formula; space group; case; experiment; theory; remark; result
(110)-oriented Pt₂AgZn surface; #123; thickness t = 8.1 Å; -; r²SCAN; doubtful: it includes the strain energy of another functional's geometry; surface formation energy 1.59 J m⁻²
(010)-oriented lanthanum orthoantimonate surface; #60; thickness t = 12.9 Å; -; r²SCAN; -; surface formation energy 1.04 J m⁻²
ordered Si₀.₅Sn₀.₁₂₅Ge₀.₃₇₅; #221; -; -; r²SCAN; -; formation enthalpy 0.51 eV/atom
NiIr3; Pm-3m; -; -; MACE-MPA-0 (machine-learned potential); -; formation enthalpy 0.07 eV/atom
(001)-oriented PbCl2-type thorium disulphide surface; -; thickness t = 8.6 Å; -; GGA-PBEsol; -; electron affinity χ 3.88 eV
zinc-blende AlAs; F-43m; (110) surface, 10.1 Å film; AlAs (F-43m): electron affinity 3.5 eV (approximate value); RPBE; -; electron affinity χ 4.26 eV
Mo3Se2S4; -; sheet; -; GGA-PBEsol; doubtful: it includes the strain energy of another functional's geometry; mixing enthalpy ΔH_mix with respect to MoSe₂ and MoS₂ in the same 2D structure -3.414 meV/atom
SnPbSSe; -; neutral S-on-Se antisite in a sheet, 36-atom cell, from the pure elements; -; DFT-LDA; -; energy of formation -0.30 eV
(0001)-oriented hcp elemental thallium surface; -; thickness t = 13.9 Å; Tl (phase not stated): mean surface energy 0.562 J/m² (525 to 559 K); r²SCAN; doubtful: it includes the strain energy of another functional's geometry; surface formation energy 0.38 J m⁻²
PdPtAsI; #160; sheet, 2-layer; -; PBE+D3(BJ); doubtful; E_vac − E_F 4.69 eV
(001)-oriented scheelite-type zirconium orthogermanate surface; -; thickness t = 10.5 Å; -; LAK; doubtful: it includes the strain energy of another functional's geometry; surface formation energy 1.08 J m⁻²
RbAgB₂F₈; #38; -; -; GGA-PBEsol; -; electron band mass 0.89 m0
NbMoN₂; #25; C atom occupying a N lattice site (next to 2 Mo and 4 Nb), dopant: C, 12.5%; -; GGA-PBEsol; -; "cell parameter a 2.826 Å; unit-cell parameter b 2.900 Å; lattice constant c 5.021 Å; average bond length at the dopant site (6 nearest neighbors) 2.190 Å; atomic volume change ΔΩ/Ω_0 0.435 %"
vacancy-ordered double perovskite caesium hexachloroplumbate(IV); -; -; -; GGA-PBE; -; computed minimum direct energy gap 1.408 eV
(100)-oriented Zn₃S₂Se surface; #44; thickness t = 7.6 Å; -; HSE06@PBE; -; electron affinity χ 3.08 eV
Sn₂GeSSe₅; #8; sheet, 2-layer; -; PBEsol+D3(BJ); doubtful; electron affinity χ 5.41 eV
ordered Na₀.₅Li₀.₅AgCl₂; #25; neutral native Ag interstitial, 32-site supercell, all Δμ = 0 relative to the elemental phases; -; PBE+D3(BJ); doubtful: it includes the strain energy of another functional's geometry; energy of formation 2.42 eV
C15 CaPt₂; #227; Cu atom occupying a Pt lattice site, sublattice concentration 1/16; -; r²SCAN; -; average DOS within approximately ±0.4 eV of the Fermi level 0.553 states/eV per atom
(101̄0)-oriented AuAg surface; #166; thickness t = 6.8 Å; -; WC; doubtful: it includes the strain energy of another functional's geometry; surface formation energy 1.11 J m⁻²
MoGeSi; I4mm; (100) surface, 8.2 Å film; -; GGA-PBE; -; surface formation energy 2.21 J m⁻²
ZnTiIr₂; #225; -; -; GGA-PBE; -; average DOS within approximately ±0.4 eV of the Fermi level 0.152 states/eV per atom
(001)-oriented GaAlS₃ surface; #12; thickness t = 6.8 Å; -; r²SCAN; -; "mean nearest-neighbour distance 2.232 Å; height difference between the highest and lowest nuclei in the film 5.569 Å; minimum interatomic distance 2.206 Å"
LiCuClBr; #156; -; -; PET-MAD-S 1.6 (machine-learned potential); -; formation enthalpy -1.19 eV/atom
NbSnS3Se; P3m1; -; -; rev-vdW-DF2; -; formation enthalpy -0.73 eV/atom